Simulation summary

Calculations on Sr3Cu2Si3 [Cmcm, orthorhombic] with r2SCAN yield an ε″ (interband, 0.5 eV) of 26, an ε″ (interband, 0.75 eV) of 17, an ε″ (interband, 1 eV) of 18, an ε″ (interband, 1.25 eV) of 15, an ε″ (interband, 1.5 eV) of 14 and an ε″ (interband, 2 eV) of 13.
Calculations on PbLuCuSe2S [Cmcm, orthorhombic] with r2SCAN yield a calculated E_gap of 1.7 eV.
With r2SCAN+rVV10, we obtain for C24H18N4O6PdS2 [P-1, triclinic] a n(N 2p) per atom summed over filled states of 3.8, a band center ε_2p − E_VBM of occupied N states of -4.79 eV, a n(H 1s) per atom summed over filled states of 0.7, a band center ε_1s − E_VBM of occupied H states of -5.81 eV, a n(Pd 4d) per atom summed over filled states of 8.7 and a band center ε_4d − E_VBM of occupied Pd states of -1.63 eV.
Calculations on Ta2Ga2Al [C2/c, monoclinic] with r2SCAN yield a formation enthalpy of -0.3 eV/atom.
Calculations on HfPt4Zn2Ga [P4/mmm] with r2SCAN yield an ε″ (interband, 3 eV) of 13 and an ε″ (interband, 5 eV) of 8.3.
Calculations on LiTl2MgCl5 [Cmc21, orthorhombic] with r2SCAN+rVV10 yield an energy above the convex hull of 29 meV per atom, an E_coh of 3.37 eV/atom, a volumetric mass density of 4.52 g/cc and a SOC-corrected formation energy of -1.701 eV/atom.
With r2SCAN, we obtain for TaMo5 [C2/m, monoclinic] a bare plasma frequency ω_pl of 7.12 eV, a Fermi-surface rms average of v_F of 8.10 ×10⁵ m/s, a ρ_0λ product of 8.30 ×10⁻¹⁶ Ω m², a ħω_p,min of 6.92 eV, a highest plasma frequency ω_p in any direction of 7.28 eV and a product of bulk resistivity and mean free path (ρ_0λ) along the optimal axis of 8.06 ×10⁻¹⁶ Ω m².
With r2SCAN, we obtain for ScTi2Ru [Immm, orthorhombic] a formation enthalpy of -0.4 eV/atom.